Simulation summary

Compound & Symmetry & Functional & Remark & Formation energy [eV per atom] & measured \\
\hline
cubic Zr$_4$BN$_3$ & Pm$\bar{3}$m & RPA@r2SCAN & - & -1.58 & - \\
rhombohedral yttrium orthoaluminate (YAlO$_3$) & R32 & optB88-vdW & doubtful: it includes the strain energy of another functional's geometry & -3.47 & YAlO3 (perovskite, Pnma): formation enthalpy -1813.4 kJ/mol (298 K) \\
monoclinic ordered SnPtS$_3$Te$_{0.5}$Se$_{0.5}$ & Cm & r²SCAN & doubtful: it includes the strain energy of another functional's geometry & -0.47 & - \\
trigonal ordered Ga$_{0.75}$Al$_{0.25}$As & P3m1 & LDA & - & -0.36 & - \\
AuAg4Sn & C2/m & HSE06 & - & -0.04 & - \\
orthorhombic W$_3$Zn$_2$CdIn$_6$ & Fmmm & WC & doubtful: it includes the strain energy of another functional's geometry & 0.41 & - \\
tetragonal Pd$_2$CuAl & P4/mmm & HSE06 & doubtful: it includes the strain energy of another functional's geometry & -0.76 & - \\
orthorhombic ordered BaGe$_{1.5}$Sn$_{0.5}$ & Pmm2 & PBEsol+D3(BJ) & - & -0.60 & - \\
rhombohedral In$_4$BPSb$_4$ & R3m & r²SCAN & - & 0.03 & - \\
tetragonal Ru$_2$CuAl$_3$ & P4/mmm & r²SCAN & - & -0.64 & - \\
monoclinic BaCaPdO$_4$ & P2/m & r²SCAN & - & -1.98 & - \\
trigonal AgCs$_2$GaF$_6$ & P$\bar{3}$m1 & r2SCAN+SOC & - & -2.65 & - \\